First-principles data

a-SiO2 (4.1 OH/nm²), reaction O-H* + MoOF4 → O-MoOF3* + HF at a full inhibitor layer of bis(dimethylamino)dimethylsilane (bound by SiMe2(NMe2)2 + H* → SiC4H12N* + C2H7N; 2.1 per nm²), cell footprint 1.45 nm² / optB88-vdW//r2SCAN+rVV10 (remark: not checked against measurements; one patch of a glass that a learned potential made; the slab has a lower form) / apparent barrier (transition state vs. separated reactants) 0.11 eV / energy barrier with respect to the adsorbed state 1.17 eV / ΔE‡ shift of the TS level by the inhibitor (inhibited − uninhibited, best site on each) 0.65 eV / ΔE, separated reactants → adsorbed products -0.06 eV / ΔE, separated reactants → separated products 0.10 eV
amorphous InGaZnO4, Ga atom (bonded to 4 O; 3.51 Å from the defect) at an O vacancy (charge +2; the missing O was bonded to 1 Ga and 2 Zn; nearest metals Zn at 2.6 Å, Zn at 2.8 Å, Zn at 2.9 Å, Ga at 2.9 Å and Ga at 3.5 Å) / LAK on r2SCAN geometries (remark: such values missed their lab check; a learned potential made the glass; the sign means little, as η is near 1) / nuclear quadrupole coupling constant C_Q of ⁷¹Ga -22.2 MHz